According to PBEsol, ordered Zr0.2Ti0.8C in I4/m (in the unit cell of TaTi4C5) has a density of states within about 0.2 eV of the Fermi level of 0.145 states/eV per atom.
At the LDA level, Nb in Im-3m (-2% biaxial strain in the (001) plane) shows a density of states within about 0.2 eV of the Fermi level of 1.471 states/eV per atom, a mean Fermi velocity of 5.720 10⁵ m/s, an energy relative to the unstrained cell of 12.45 meV/atom and a mean in-plane stress, positive in tension of -5.939 GPa.
At the BEEF-vdW level, In4Sb3Bi in P-43m (+4.5% biaxial strain parallel to (001)) shows a volume of 40.0 Å³ per atom.
According to r2SCAN, CsNaMg2As2 in P4mm has a mean lattice thermal conductivity at 300 K of 1.963 W/(m K), a lattice thermal conductivity across the c axis at 300 K of 2.640 W/(m K), a lattice thermal conductivity along the c axis at 300 K of 0.608 W/(m K) and a mean lattice thermal conductivity at 300 K with a single isotope of each element of 1.981 W/(m K).